* Ti2WPt [P4/mmm, tetragonal]: DFT-r2SCAN bulk modulus 207 GPa
* Au6InSb [I4/mmm, tetragonal]: DFT-r2SCAN bulk modulus 113 GPa
* Y2NiGa [P21/m]: DFT-r2SCAN bulk modulus 70 GPa
* Ca6RhPd5 [Cmmm, orthorhombic]: DFT-r2SCAN bulk modulus 64 GPa
* La3Mg2Al [P4/mmm, tetragonal]: DFT-r2SCAN bulk modulus 37 GPa
* Zn3In2Te6 [R3, rhombohedral]: r2SCAN+rVV10 bulk modulus 37 GPa
* FeCo3Al4 [P4/mmm, tetragonal]: DFT-r2SCAN bulk modulus 163 GPa
* SrMg2GaSi [I4mm]: DFT-r2SCAN bulk modulus 51 GPa
* Ni2ZnAl [P4/mmm]: DFT-r2SCAN bulk modulus 173 GPa
* Hf4Fe3Rh [Pmmm, orthorhombic]: DFT-r2SCAN bulk modulus 165 GPa
* CoAl2O4 [Fd-3m]: r2SCAN+U bulk modulus 211 GPa
* CaLaPd4Sn2 [P-6m2, hexagonal]: DFT-r2SCAN bulk modulus 76 GPa
* CaPt2Zn5 [Immm, orthorhombic]: DFT-r2SCAN bulk modulus 75 GPa
* ordered Cr2In0.5Ga0.5C [P-6m2, hexagonal]: DFT-r2SCAN bulk modulus 121 GPa
* cubic perovskite thallium manganese chloride: r2SCAN+U+rVV10 bulk modulus 42 GPa
* TiSnS3 [P2_1/m, monoclinic]: r2SCAN+rVV10 bulk modulus 37 GPa
* Ba2PdCuAl6 [R-3m, rhombohedral]: DFT-r2SCAN bulk modulus 63 GPa
* La3CeO6 [R-3, rhombohedral]: r2SCAN+U bulk modulus 119 GPa
* Sr2CuO4 [I4/mmm, tetragonal]: DFT-r2SCAN bulk modulus 121 GPa
* La2Ga2Se [R-3m, rhombohedral]: r2SCAN+rVV10 bulk modulus 71 GPa
* Sr4MnRuO8 [Cmmm]: r2SCAN+U bulk modulus 127 GPa
* SrNiPt2Ga4 [R-3m, rhombohedral]: DFT-r2SCAN bulk modulus 88 GPa
* ScCu2Zn2Ga2 [C2/m]: DFT-r2SCAN bulk modulus 96 GPa
* SrBi2Al2O7 [R32]: DFT-r2SCAN bulk modulus 61 GPa
* KNdTe4 [P4/nbm, tetragonal]: r2SCAN+rVV10 bulk modulus 30 GPa
* Ca2RhAg [Fm-3m, cubic]: DFT-r2SCAN bulk modulus 59 GPa
* CaIn4SnS8 [R3m, rhombohedral]: r2SCAN+rVV10 bulk modulus 64 GPa
* Ti2Ni2Al [P4/mbm, tetragonal]: DFT-r2SCAN bulk modulus 163 GPa
* Zr2CrPd [P4/mmm, tetragonal]: DFT-r2SCAN bulk modulus 115 GPa
* Hg2SnS2Br2 [P2_1/c, monoclinic]: r2SCAN+rVV10 bulk modulus 24 GPa
* Sc6ZrIn [P4/mmm, tetragonal]: DFT-r2SCAN bulk modulus 64 GPa
* Y2PtCu3Ge4 [P-4m2, tetragonal]: DFT-r2SCAN bulk modulus 116 GPa